RaLaCuTe3 (Cmcm)
functional: r2SCAN+rVV10
field gradient Vzz (Cu): -1.04 ×10²¹ V/m²
field gradient's asymmetry (Cu): 0.06
quadrupole coupling size (Cu): 5.54 MHz
highest NQR line (Cu): 2.77 MHz

Zr2V4Sn3C3 (C2/c)
functional: r2SCAN
field gradient Vzz (Zr): 1.25 ×10²¹ V/m²
field gradient's asymmetry (Zr): 0.74
quadrupole coupling size (Zr): 5.31 MHz
highest NQR line (Zr): 1.47 MHz

RbNa2InBr4 (P2/m)
functional: r2SCAN+rVV10
field gradient Vzz (Rb): -3.16 ×10²¹ V/m²
field gradient's asymmetry (Rb): 0.23
quadrupole coupling size (Rb): 10.2 MHz
highest NQR line (Rb): 5.14 MHz
field gradient Vzz (In): -1.78 ×10²¹ V/m²
field gradient's asymmetry (In): 0.10

Ca2MgCu3Ga4 (P-4m2)
functional: r2SCAN
field gradient Vzz (Ca): 1.52 ×10²¹ V/m²
field gradient's asymmetry (Ca): 0.24
quadrupole coupling size (Ca): 1.50 MHz
highest NQR line (Ca): 0.319 MHz
field gradient Vzz (Mg): -0.61 ×10²¹ V/m²
field gradient's asymmetry (Mg): 0.00

Ni4CuZn5 (P4/mmm)
functional: r2SCAN
field gradient Vzz (Cu): 1.57 ×10²¹ V/m²
field gradient's asymmetry (Cu): 0.00
quadrupole coupling size (Cu): 8.36 MHz
highest NQR line (Cu): 4.18 MHz

V4WFe5 (P4/mmm)
functional: r2SCAN
field gradient Vzz (W): 4.83 ×10²¹ V/m²
field gradient's asymmetry (W): 0.00

Y4PS3 (I4/mmm)
functional: r2SCAN
field gradient Vzz (P): -1.03 ×10²¹ V/m²
field gradient's asymmetry (P): 0.00

C7H15NaO7Te (P21)
functional: r2SCAN+rVV10
field gradient Vzz (Na): -0.91 ×10²¹ V/m²
field gradient's asymmetry (Na): 0.57
quadrupole coupling size (Na): 2.30 MHz
highest NQR line (Na): 1.21 MHz
field gradient Vzz (Te): -47.7 ×10²¹ V/m²
field gradient's asymmetry (Te): 0.21

Y11Pd4Zn9 (Cmmm)
functional: r2SCAN
field gradient Vzz (Pd): 10.4 ×10²¹ V/m²
field gradient's asymmetry (Pd): 0.10
quadrupole coupling size (Pd): 167 MHz
highest NQR line (Pd): 49.9 MHz

Sc3Cu8Zn (R3m)
functional: r2SCAN
field gradient Vzz (Zn): 0.32 ×10²¹ V/m²
field gradient's asymmetry (Zn): 0.00
quadrupole coupling size (Zn): 0.947 MHz
highest NQR line (Zn): 0.284 MHz

TiPt2Cu2 (C2/m)
functional: r2SCAN
field gradient Vzz (Ti): 3.79 ×10²¹ V/m²
field gradient's asymmetry (Ti): 0.12
quadrupole coupling size (Ti): 22.6 MHz
highest NQR line (Ti): 4.84 MHz
field gradient Vzz (Cu): 1.31 ×10²¹ V/m²
field gradient's asymmetry (Cu): 0.85

Rb6Au3IBr2 (C2/m)
functional: r2SCAN+rVV10
field gradient Vzz (I): -1.84 ×10²¹ V/m²
field gradient's asymmetry (I): 0.22
quadrupole coupling size (I): 30.7 MHz
highest NQR line (I): 9.11 MHz
field gradient Vzz (Br): -0.72 ×10²¹ V/m²
field gradient's asymmetry (Br): 0.85

Sr3GeTe4 (Pmn21)
functional: r2SCAN+rVV10
field gradient Vzz (Ge): 8.70 ×10²¹ V/m²
field gradient's asymmetry (Ge): 0.16
quadrupole coupling size (Ge): 41.2 MHz
highest NQR line (Ge): 6.86 MHz

Pb2ScNbO6 (P21/c)
functional: r2SCAN
field gradient Vzz (Pb): -8.59 ×10²¹ V/m²
field gradient's asymmetry (Pb): 0.37
field gradient Vzz (Sc): 0.62 ×10²¹ V/m²
field gradient's asymmetry (Sc): 0.71
quadrupole coupling size (Sc): 3.29 MHz
highest NQR line (Sc): 0.668 MHz

Ba2AgGe2Si (Fmmm)
functional: r2SCAN
field gradient Vzz (Si): 2.02 ×10²¹ V/m²
field gradient's asymmetry (Si): 0.42

perovskite DyCrO3
functional: r2SCAN+U
field gradient Vzz (Cr): 0.87 ×10²¹ V/m²
field gradient's asymmetry (Cr): 0.68
quadrupole coupling size (Cr): 3.16 MHz
highest NQR line (Cr): 1.70 MHz

BaYCuSe3 (Cmcm)
functional: r2SCAN+rVV10
field gradient Vzz (Cu): -1.02 ×10²¹ V/m²
field gradient's asymmetry (Cu): 0.68
quadrupole coupling size (Cu): 5.42 MHz
highest NQR line (Cu): 2.91 MHz

Tm-123 (Ba2TmCu3O7)
functional: r2SCAN
field gradient Vzz (Ba): 11.0 ×10²¹ V/m²
field gradient's asymmetry (Ba): 0.88
quadrupole coupling size (Ba): 62.9 MHz
highest NQR line (Ba): 35.3 MHz

RbS2AtO8 (C2/m)
functional: r2SCAN
field gradient Vzz (Rb): -3.69 ×10²¹ V/m²
field gradient's asymmetry (Rb): 0.36
quadrupole coupling size (Rb): 11.9 MHz
highest NQR line (Rb): 6.08 MHz
field gradient Vzz (S): -5.42 ×10²¹ V/m²
field gradient's asymmetry (S): 0.43

BaSr2Ga2Ge2 (Immm)
functional: r2SCAN
field gradient Vzz (Ba): 5.73 ×10²¹ V/m²
field gradient's asymmetry (Ba): 0.81
quadrupole coupling size (Ba): 32.7 MHz
highest NQR line (Ba): 18.1 MHz
field gradient Vzz (Sr): 0.12 ×10²¹ V/m²
field gradient's asymmetry (Sr): 0.06

SrBi2O4 (I41)
functional: r2SCAN
field gradient Vzz (Sr): 11.9 ×10²¹ V/m²
field gradient's asymmetry (Sr): 0.16
quadrupole coupling size (Sr): 87.9 MHz
highest NQR line (Sr): 14.6 MHz
field gradient Vzz (Bi): -57.6 ×10²¹ V/m²
field gradient's asymmetry (Bi): 0.16

C14H16N2O6Zn (P-1)
functional: r2SCAN+rVV10
field gradient Vzz (N): -7.58 ×10²¹ V/m²
field gradient's asymmetry (N): 0.26
quadrupole coupling size (N): 3.75 MHz
highest NQR line (N): 3.05 MHz
field gradient Vzz (Zn): -4.41 ×10²¹ V/m²
field gradient's asymmetry (Zn): 0.46

Sc5ZrSb6 (C2/m)
functional: r2SCAN+rVV10
field gradient Vzz (Zr): 0.21 ×10²¹ V/m²
field gradient's asymmetry (Zr): 0.53
quadrupole coupling size (Zr): 0.895 MHz
highest NQR line (Zr): 0.256 MHz

NiRh3Ge4 (Pm)
functional: r2SCAN
field gradient Vzz (Ni): 1.66 ×10²¹ V/m²
field gradient's asymmetry (Ni): 0.71
quadrupole coupling size (Ni): 6.50 MHz
highest NQR line (Ni): 3.51 MHz

Sr3Ga2Si (Pnma)
functional: r2SCAN
field gradient Vzz (Si): 1.49 ×10²¹ V/m²
field gradient's asymmetry (Si): 0.50

Li3SmSb2 (P-3m1)
functional: r2SCAN
field gradient Vzz (Sb): 0.91 ×10²¹ V/m²
field gradient's asymmetry (Sb): 0.00
quadrupole coupling size (Sb): 12.0 MHz
highest NQR line (Sb): 3.59 MHz

RbRhSeS (R3m)
functional: r2SCAN
field gradient Vzz (Se): -8.64 ×10²¹ V/m²
field gradient's asymmetry (Se): 0.00
field gradient Vzz (S): -5.11 ×10²¹ V/m²
field gradient's asymmetry (S): 0.00
quadrupole coupling size (S): 8.58 MHz
highest NQR line (S): 4.29 MHz

CsRbSr2Bi2 (P4mm)
functional: r2SCAN+rVV10
field gradient Vzz (Cs): 0.026 ×10²¹ V/m²
field gradient's asymmetry (Cs): 0.00
quadrupole coupling size (Cs): 0.0022 MHz
highest NQR line (Cs): 0.0005 MHz
field gradient Vzz (Rb): -0.86 ×10²¹ V/m²
field gradient's asymmetry (Rb): 0.00

Cs2CrPu3O12 (C2/m)
functional: r2SCAN+U
field gradient Vzz (Cs): -1.21 ×10²¹ V/m²
field gradient's asymmetry (Cs): 0.63
quadrupole coupling size (Cs): 0.100 MHz
highest NQR line (Cs): 0.021 MHz
field gradient Vzz (Cr): 2.28 ×10²¹ V/m²
field gradient's asymmetry (Cr): 0.28

CrMnAlB2 (Amm2)
functional: r2SCAN
field gradient Vzz (Cr): 1.52 ×10²¹ V/m²
field gradient's asymmetry (Cr): 0.46
quadrupole coupling size (Cr): 5.50 MHz
highest NQR line (Cr): 2.85 MHz
field gradient Vzz (Mn): -0.76 ×10²¹ V/m²
field gradient's asymmetry (Mn): 0.78

Ti8ZnSb2 (C2/m)
functional: r2SCAN
field gradient Vzz (Zn): -1.14 ×10²¹ V/m²
field gradient's asymmetry (Zn): 0.20
quadrupole coupling size (Zn): 3.35 MHz
highest NQR line (Zn): 0.998 MHz
field gradient Vzz (Sb): 6.11 ×10²¹ V/m²
field gradient's asymmetry (Sb): 0.27

PbBrF (P4/nmm)
functional: r2SCAN
field gradient Vzz (Pb): 8.87 ×10²¹ V/m²
field gradient's asymmetry (Pb): 0.00
field gradient Vzz (Br): -6.89 ×10²¹ V/m²
field gradient's asymmetry (Br): 0.00
quadrupole coupling size (Br): 51.4 MHz
highest NQR line (Br): 25.7 MHz